| compound | case | theory | remark | harmonic frequency [cm-1] |
|---|---|---|---|---|
| α-cristobalite SiO2(101) slab bearing 4.9 single silanols (≡Si-OH) per square nanometer of surface | band of the O-H stretch of OH bonded to Hf and Si (one mode per cell) at the reacting site after the step O-Hf(OMe)3* → O-HfH(OMe)2* + H2C=O (earlier: Hf(OMe)4 monomer binds at O-H and loses OMe as MeOH), slab model with a cell area of 1.6 nm² | DFT (PBEsol) | such values missed their lab check in r2SCAN+rVV10; another conformer than in r2SCAN+rVV10; the product may have lower forms | 3560 |